| compound | system | theory | remark | result |
|---|---|---|---|---|
| aqueous cleavage of the Ge-Ge bond of GeH3-GeH3 (a cluster model of germanium) by acid hydrolysis with H3O⁺ | adduct-free direct pathway, 1 M etchant, 3 added explicit waters | PBE0-D3(BJ)/SMD//B3LYP-D4 | this method missed its lab check; ωB97M-V's barriers for Ge and SiGe are far above those from measured etch rates | activation free energy at 25 °C (largest rise from the reactants or any earlier minimum) 187.9 kJ mol⁻¹; per-bond log10 TST rate (rate in s⁻¹) for 1 M etchant at T = 25 °C -20.1 |
| Si–C bond cleavage by HF in the low-k organosilicate cluster model Si(OH)₃-CH₃ in aqueous solution | 1 further explicit water, etchant at 1 mol/L, associative path | DLPNO-CCSD(T)/CBS//B3LYP-D4 plus ωB97M-V/SMD solvation | this method missed its lab check | activation free energy at 25 °C (largest rise from the reactants or any earlier minimum) 175.4 kJ mol⁻¹; per-bond log10 TST rate (rate in s⁻¹) for 1 M etchant at T = 25 °C -17.9 |
| the aqueous cleavage of the Ge-Ge bond of Ge(OH)3-GeH3 (a cluster model of germanium) by water (helped by H3PO4) | 3 further explicit waters, etchant at 1 mol/L, associative path | PBE0-D3(BJ)/SMD//B3LYP-D4 | this method missed its lab check; ωB97M-V's barriers for Ge and SiGe are far above those from measured etch rates | activation free energy at 25 °C (largest rise from the reactants or any earlier minimum) 153.9 kJ mol⁻¹; per-bond log10 TST rate (rate in s⁻¹) for 1 M etchant at T = 25 °C -14.2 |
| the aqueous oxidation of the Si-Si bond of SiH3-SiH3 (a cluster model of silicon) by HO2⁻ | no further explicit waters, etchant at 1 mol/L, an alternative to the lowest path found, multistep oxidation | PBE0-D3(BJ)/SMD//B3LYP-D4 | this method missed its lab check; with so few waters the barrier may be far off | activation free energy at 25 °C (largest rise from the reactants or any earlier minimum) 31.5 kJ mol⁻¹ |
| aqueous-phase oxidation of GeH₂(OH)-TeGeH₃ (a model cluster for GeTe) with H₂O₂ at the Ge-Te bond | 3 further explicit waters, etchant at 1 mol/L, a second alternative to the lowest path found, multistep oxidation | ωB97M-V/C-PCM//B3LYP-D4 | this method missed its lab check | activation free energy at 25 °C (largest rise from the reactants or any earlier minimum) 123.1 kJ mol⁻¹ |
| aqueous-phase oxidation of SiH₃-H at the Si-H bond by the ClO⁻ anion | extra explicit H2O: 3, etchant: 1 M, path: alternative to the lowest found, mechanism: one-step oxidation | ωB97M-V/C-PCM//B3LYP-D4 | this method missed its lab check; only the oxidant's O transfer was searched, and its Cl transfer may be much faster | activation free energy at 25 °C (largest rise from the reactants or any earlier minimum) 91.6 kJ mol⁻¹ |
| Zr(OSiH₃)₂(OH)-OSiH₃ (cluster model of zirconium silicate) undergoing acid hydrolysis of its Zr-O bond by H₃O⁺ in water | hydrolysis reaction, 3 additional explicit waters, etchant concentration 1 mol/L | ωB97M-V/SMD//B3LYP-D4 | this method missed its lab check; the metal has fewer neighbors than in many solids, so may react far more easily than its film; the metal may hold too few waters; ωB97M-V's barriers on metals are below measured ones; forms with a further bridge, which can be much lower, were left out | activation free energy at 25 °C (largest rise from the reactants or any earlier minimum) 46.3 kJ mol⁻¹; per-bond log10 TST rate (rate in s⁻¹) for 1 M etchant at T = 25 °C 4.7 |
| the aqueous cleavage of the Si-N bond of SiF3-NHCH3 (a cluster model of SiCN) by acid hydrolysis with H3O⁺ | 3 further explicit waters, etchant at 1 mol/L, associative path | LC-ωPBE-D3(BJ)/SMD//B3LYP-D4 | this method missed its lab check; probably too high, as the hydronium must stay beside the bond; ωB97M-V's Si-N barriers are far below those from measured etch rates | Gibbs free energy barrier at 25 °C (largest rise from the reactants or any preceding minimum, including off-path minima) 70.6 kJ mol⁻¹; per-bond log10 TST rate (rate in s⁻¹) for 1 M etchant at T = 25 °C 0.4 |
| the aqueous cleavage of the Ge-Si bond of Ge(SiH3)3-SiH3 (a cluster model of SiGe) by NH2O⁻ | 3 further explicit waters, etchant at 1 mol/L, an alternative to the lowest path found, direct path with no adduct | LC-ωPBE-D3(BJ)/SMD//B3LYP-D4 | this method missed its lab check; ωB97M-V's barriers for Ge and SiGe are far above those from measured etch rates | activation free energy at 25 °C (largest rise from the reactants or any earlier minimum) 157.8 kJ mol⁻¹ |
| aqueous oxidation of the Si-H bond of SiH2(CH3)-H (a cluster model of hydrogen-rich SiC or SiCO) by peracetic acid | extra explicit H2O: 3, etchant: 1 M, path: alternative to the lowest found, mechanism: one-step oxidation | DLPNO-CCSD(T)/CBS//B3LYP-D4 plus ωB97M-V/SMD solvation | this method missed its lab check | activation free energy at 25 °C (largest rise from the reactants or any earlier minimum) 143.7 kJ mol⁻¹ |
| aqueous Hf(OH)F₂-OHf(OH)₃ + H₂O₂ reaction (Hf–O cleaved, etchant O–O bond preserved, HfO₂ cluster model) | 1 M etchant, 3 more waters treated explicitly, bond from the metal to the incoming group forms first | PBE0-D3(BJ)/SMD//B3LYP-D4 | this method missed its lab check; the metal has fewer neighbors than in many solids, so may react far more easily than its film; the metal may hold too few waters; ωB97M-V's barriers on metals are below measured ones; forms with a further bridge, which can be much lower, were left out | activation free energy at 25 °C (largest rise from the reactants or any earlier minimum) 60.8 kJ mol⁻¹; per-bond log10 TST rate (rate in s⁻¹) for 1 M etchant at T = 25 °C 2.1 |
| reaction of Si(OH)F₂-OH with the HF₂⁻ ion in water that breaks the Si-O bond | 3 additional explicit H₂O, etchant at 1 mol L⁻¹, associative reaction path | PBE0-D3(BJ)/SMD//B3LYP-D4 | this method missed its lab check | activation free energy at 25 °C (largest rise from the reactants or any earlier minimum) 29.1 kJ mol⁻¹; per-bond log10 TST rate (rate in s⁻¹) for 1 M etchant at T = 25 °C 7.7 |
| the aqueous cleavage of the Ge-Ge bond of Ge(OGeH3)(GeH3)2-GeH3 (a cluster model of germanium under its native oxide) by water | 3 further explicit waters, in pure water, an alternative to the lowest path found, direct path with no adduct | ωB97M-V/C-PCM//B3LYP-D4 | this method missed its lab check; ωB97M-V's barriers for Ge and SiGe are far above those from measured etch rates | activation free energy at 25 °C (largest rise from the reactants or any earlier minimum) 164.9 kJ mol⁻¹ |
| H₃PO₄-assisted hydrolysis of the Si-O bond of Si(C₆H₅)(OH)₂-OSiH₃ in water (cluster model of a low-k film or silane monolayer) | 1 M etchant, 3 more waters treated explicitly, associative channel, distinct from the lowest-lying path found | r2SCAN-D4/SMD//B3LYP-D4 | this method missed its lab check | activation free energy at 25 °C (largest rise from the reactants or any earlier minimum) 73.8 kJ mol⁻¹ |
| Si–O bond cleavage in SiF₃-OSn(OH)₃ (tin silicate cluster model) by HF in aqueous solution | 3 additional explicit H₂O, etchant at 1 mol L⁻¹, associative reaction path | ωB97M-V/SMD//B3LYP-D4 | this method missed its lab check; the metal has fewer neighbors than in many solids, so may react far more easily than its film; the metal may hold too few waters; forms with a further bridge, which can be much lower, were left out | activation free energy at 25 °C (largest rise from the reactants or any earlier minimum) 27.7 kJ mol⁻¹; per-bond log10 TST rate (rate in s⁻¹) for 1 M etchant at T = 25 °C 7.9 |
| aqueous cleavage of the Ge-O bond of Ge(GeH3)2(OH)-OGeH3 (a cluster model of germanium's native oxide) by HF with H3O⁺ | reactants plus 3 explicit H2O, preformed etchant complex conc. 1 M, associative mechanism, alt. to lowest path found | ωB97M-V/C-PCM//B3LYP-D4 | this method missed its lab check | activation free energy at 25 °C (largest rise from the reactants or any earlier minimum) 21.9 kJ mol⁻¹ |
| the aqueous oxidation of the Si-H bond of Si(SiH3)3-H (a cluster model of silicon) by H2O2 | 4 further explicit waters, etchant at 1 mol/L, an alternative to the lowest path found, one-step oxidation | ωB97M-V/SMD//B3LYP-D4 | this method missed its lab check | activation free energy at 25 °C (largest rise from the reactants or any earlier minimum) 146.2 kJ mol⁻¹ |
| the aqueous cleavage of the Si-O bond of Si(OH)2F-OH by H2PO4⁻ | 3 further explicit waters, etchant at 1 mol/L, associative path | ωB97M-V/C-PCM//B3LYP-D4 | this method missed its lab check | activation free energy at 25 °C (largest rise from the reactants or any earlier minimum) 34.1 kJ mol⁻¹; per-bond log10 TST rate (rate in s⁻¹) for 1 M etchant at T = 25 °C 6.8 |
| aqueous-phase oxidation of In(OH)₂(H₂O)-AsH₂ (a model cluster for InAs) with H₂O₂ at the In-As bond | extra explicit H2O: 2, etchant: 1 mol/L, path: alternative to lowest found, mechanism: multistep oxidation | LC-ωPBE-D3(BJ)/SMD//B3LYP-D4 | this method missed its lab check; the metal has fewer neighbors than in many solids, so may react far more easily than its film; the metal may hold too few waters; ωB97M-V's barriers on metals are below measured ones | activation free energy at 25 °C (largest rise from the reactants or any earlier minimum) 141.4 kJ mol⁻¹ |
| HF₂⁻-induced splitting of Si(OSiH₃)(OH)₂-OSiH₃ (SiO₂ model cluster) at its Si–O bond under aqueous conditions | 2 additional explicit H₂O, etchant at 1 mol L⁻¹, associative reaction path | ωB97M-V/SMD//B3LYP-D4 | this method missed its lab check | activation free energy at 25 °C (largest rise from the reactants or any earlier minimum) 43.3 kJ mol⁻¹; per-bond log10 TST rate (rate in s⁻¹) for 1 M etchant at T = 25 °C 5.2; log_10 of the per-bond second-order Eyring rate constant (M⁻¹ s⁻¹) at 25 °C in the dilute limit 5.2 |
| aqueous-phase scission of the silicon–germanium bond in Si(GeH₃)(OH)₂-GeH₃ (a molecular model for SiGe) by HF | 1 M etchant, 2 more waters treated explicitly, associative channel, distinct from the lowest-lying path found | ωB97M-V/SMD//B3LYP-D4 | this method missed its lab check; ωB97M-V's barriers for Ge and SiGe are far above those from measured etch rates | activation free energy at 25 °C (largest rise from the reactants or any earlier minimum) 69.9 kJ mol⁻¹ |
| Si-H oxidation in Si(OSiH₃)(SiH₃)₂-H by H₂O₂ with HCl in water (Si native oxide cluster model) | 3 additional explicit water molecules, 1 M preassociated etchant, stepwise oxidation | LC-ωPBE-D3(BJ)/SMD//B3LYP-D4 | this method missed its lab check | activation free energy at 25 °C (largest rise from the reactants or any earlier minimum) 128.0 kJ mol⁻¹; base-10 logarithm of the per-bond Eyring rate in s⁻¹ at 25 °C and a pre-associated etchant concentration of 1 mol L⁻¹ -9.6 |
| the aqueous cleavage of the Si-Si bond of SiH(OH)-Si on an edge of a ten-atom cage cut from silicon and capped with H, as on a (100) face (a cluster model of silicon) by HF with H3O⁺ | 3 further explicit waters, etchant at 1 mol/L, its parts already together, an alternative to the lowest path found, associative path | ωB97M-V/C-PCM//B3LYP-D4 | this method missed its lab check | activation free energy at 25 °C (largest rise from the reactants or any earlier minimum) 120.2 kJ mol⁻¹ |
| aqueous-phase scission of the zirconium–oxygen bond in Zr(OH)F₂-OZr(OH)₃ (a molecular model for ZrO₂) by HCl | 1 M pre-complexed etchant, +3 explicit H2O, new metal-ligand bond forms first | ωB97M-V/SMD//B3LYP-D4 | this method missed its lab check; the metal has fewer neighbors than in many solids, so may react far more easily than its film; the metal may hold too few waters; ωB97M-V's barriers on metals are below measured ones; forms with a further bridge, which can be much lower, were left out | activation free energy at 25 °C (largest rise from the reactants or any earlier minimum) 52.4 kJ mol⁻¹; base-10 logarithm of the per-bond Eyring rate in s⁻¹ at 25 °C and a pre-associated etchant concentration of 1 mol L⁻¹ 3.6 |